Computed values

According to HSE12s, Ta3Cr3C2N4 in P3m1, No. 156 has a calculated band gap of 0.00 eV. At the rev-vdW-DF2 level, Hf2SnS4Te2 in P3m1, No. 156 (-2.4% biaxial strain in the (0001) plane, other dimensions held) shows a calculated band gap of 0.00 eV. At the AM05 level, Mn2N in P-31m, No. 162 (spins up-up-down) shows a calculated band gap of 0.00 eV. According to BEEF-vdW, Ir4Pt6Ni2CuAu3 in P1, No. 1 (at 3 GPa) has a calculated band gap of 0.00 eV. At the DSH level, Al7P6Sb in Cm (+1.5% uniaxial strain along [010], other dimensions held) shows a calculated band gap of 1.49 eV. According to DFT-LDA, Bi2SbS4 in Imma, No. 74 (+2% uniaxial strain along [100], other dimensions held) has a calculated band gap of 0.00 eV. According to DFT-LDA, Ga2Al2BAs5 in P1, No. 1 (P1 order with 63% unlike pairs) has a calculated band gap of 0.70 eV. According to r²SCAN+rVV10, Sn3ZrO in Pm-3m has a calculated band gap of 0.00 eV. At the HSE06 hybrid DFT level, Ba3W2O9 in R-3m, No. 166 (at 6 GPa) shows a calculated band gap of 4.25 eV. At the HSE06 hybrid DFT level, MgZn2HgSe4 in Ama2 shows a calculated band gap of 1.81 eV. At the r²SCAN+SOC level, La2SiO5 in C2/c (+3% biaxial strain in the (001) plane) shows a calculated band gap of 4.47 eV. Experiment gives La2SiO5 (P21/c) an optical gap of 4.94 eV (undoped, indirect-allowed Tauc plot, diffuse reflectance). At the DFT-LDA level, SrPbPI in Pmm2 shows a calculated band gap of 0.00 eV. At the optB88-vdW level, MoNO5 in C2/c, No. 15 (at 4 GPa) shows a calculated band gap of 0.00 eV. According to MVS, TaVSe5 in P-1, No. 2 has a calculated band gap of 0.00 eV. According to r²SCAN0, C11H24Cl6Ga2Te2 in P-1, No. 2 (at 1 GPa) has a calculated band gap of 5.99 eV. At the DFT-LDA level, IrCoRhAl4 in Amm2 (+2% biaxial strain in the (001) plane) shows a calculated band gap of 0.00 eV. At the rev-vdW-DF2 level, LuAu2 in Cmmm, No. 65 (on the lattice of UAu2) shows a calculated band gap of 0.00 eV. According to HSE06 hybrid DFT, Y3PtAg2 in P4/mmm, No. 123 has a calculated band gap of 0.00 eV. At the PBEsol+SOC level, YAg2Al2 in I4/mmm, No. 139 shows a calculated band gap of 0.00 eV. At the HISS+SOC level, InBi4Se7 in P-3m1 shows a calculated band gap of 0.00 eV. According to DFT (PBEsol), InZnVF6 in P312, No. 149 (no spin) has a calculated band gap of 0.00 eV. According to r²SCAN+D4, C4H6O2 in P21/c, No. 14 (at 6 GPa) has a calculated band gap of 5.17 eV. According to HSE06 hybrid DFT, Mn4CoPtNi4 in P4/m, No. 83 (+2% biaxial strain in the (001) plane) (remark: not the ground state) has a calculated band gap of 0.00 eV. According to HISS, GeSnC in F222, No. 22 has a calculated band gap of 0.00 eV. According to DFT (PBEsol), WHf2O6 in C2, No. 5 has a calculated band gap of 0.56 eV. According to evGW@r²SCAN, CsMnSb in P4/nmm, No. 129 (on the lattice of RbMnSb) has a calculated band gap of 0.87 eV. According to B3PW91, Cs2TlCl5 in I4mm, No. 107 has a calculated band gap of 3.94 eV. At the SG4 level, La4Zn2Ga in R-3m, No. 166 shows a calculated band gap of 0.00 eV. At the TPSS level, Hf4GaSe8 in F-43m, No. 216 shows a calculated band gap of 0.00 eV. According to SCAN+rVV10, SrTaNO2 in Ima2, No. 46 (-1.5% biaxial strain in the (001) plane) has a calculated band gap of 1.23 eV. When unstrained SrTaNO2 (I4/mcm) is measured, the band gap is 2.1 eV. At the HSE06 hybrid DFT level, Mg3HfTi2Cu6 in Cmmm shows a calculated band gap of 0.00 eV. According to HSE06 hybrid DFT, Hf3Fe in Pm-3n, No. 223 (remark: not the ground state) has a calculated band gap of 0.00 eV.